Within LDA, a Pb atom occupying a Sb lattice site in cuprostibite (dicopper antimonide) (Pb doping level: 12.5%) is found to have a density of states N(E) averaged over approximately EF ± 0.4 eV of 0.300 states/eV per atom. Within HSE06@PBE, the (001) facet of ordered Ge0.5Si0.5O2 in P21, #4 (21.1 Å thin film) is found to have a calculated smallest valence-to-conduction band gap at the same k-point of 4.832 eV.